Simulation summary

Cu at the Σ5 symmetric tilt grain boundary on the (310) plane with [001] tilt axis in fcc Ir, Γ = 1/0.94 atoms/nm² by r²SCAN (remark: only its sign was checked against measurements) → Rice-Wang change in work of separation per solute atom, solute at its most stable site on either fracture surface (negative if embrittling) -0.96 eV, areal change in separation energy caused by the solute, for the most favorable site on either fracture surface -0.16 J m-2
bare Cu(111) surface, bis(ethylcyclopentadienyl)ruthenium adsorbed on a full inhibitor layer of 1,3-dimethylimidazol-2-ylidene (bound by IMe → C5H7N2* + ½ H2; 3.4 per nm²), 10 Pa gas pressure, 1.48 nm² cell by transition-state theory on optB88-vdW//r²SCAN+rVV10 (remark: not checked against measurements; with estimated vibrations) → log10 of the fractional coverage of physisorbed or chemisorbed intact molecules in equilibrium with the gas at 250 °C, not counting reactions -6.9
free pair of neutral manganese and selenium atoms, lowest-energy spin-unrestricted solution found by scalar-relativistic ωB97M-V (remark: unlike r2SCAN's) → net number of unpaired electrons at 1.1 Å 3, net number of unpaired electrons at 1.3 Å 3, net number of unpaired electrons at 1.4 Å 3, net number of unpaired electrons at 1.5 Å 3
unsupported 6-cation-layer HfO₂ (010) slab cleaved from the monoclinic P21/c phase, surface peroxide formed by adding 2 O to each face of the 26 Å² cell by one-shot HSE06 on r²SCAN+rVV10 orbitals and geometries (remark: not checked against measurements; the k-mesh can miss a band edge) → depth of the bulk conduction band minimum below the mean vacuum level of the two faces 3.15 eV
lanthanum-doped wurtzite GaN (33.3% of cation sites), (0001) layer biaxially strained by -1%, one quasi-random Ga₃₂La₁₆N₄₈ structure, one polar domain by r²SCAN+rVV10 (remark: not checked against measurements) → stiffness tensor element c11 181 GPa, stiffness tensor element c12 107 GPa, stiffness tensor element c13 101 GPa, stiffness tensor element c33 222 GPa, stiffness tensor element c44 34 GPa
gas-phase dissociative electron attachment e⁻ + Ta(NtBu)(NMe2)3 → Ta(NtBu)(NMe2)2 + NMe2⁻ by r²SCAN-D4//ωB97X-D3(BJ) (remark: not checked against measurements) → reaction threshold energy from thermochemistry at 0 K 3.35 eV
hydrogenated amorphous silicon carbide (SiC:H) with 42% H (modelled as Si40C44H60), reaction Si-Si + H2 → Si-H + H-Si of one molecule with one Si-Si bond, at one 2.49 Å bond picked for a low product, with the attacked Si bonded to 3 C and 1 Si, and the leaving Si to 1 H, 2 C and 1 Si at angles of 96°, 107° and 119° to the bond by r²SCAN on r²SCAN+rVV10 geometries (remark: not checked against measurements; the glass is a bond-switching model) → pre-reactive complex energy relative to the separated reactants (free molecule and empty glass) 1.24 eV
centrosymmetric orthorhombic (Pbcn) ZrO₂ with Sn dopants on 25% of the metal sites, stress-free, Zr₂₄Sn₈O₆₄ SQS supercell, one configuration by PBEsol (remark: not checked against measurements) → minimum pseudocubic lattice parameter 4.952 Å, intermediate pseudocubic lattice constant 5.195 Å, pseudocubic long-axis length 5.674 Å